Computed values

According to optB86b-vdW+U, anti-Ruddlesden-Popper Sr4Sb2O has a direction-averaged hole mass mh (harmonic mean) of 0.272 mₑ.